DFT results

CeIrH6 (space group R-3m); r2SCAN meta-GGA; CBM effective mass: 19.00 m_e
C28H24HgN2O2S2 (space group P-1); r2SCAN+rVV10; CBM effective mass: 21.00 m_e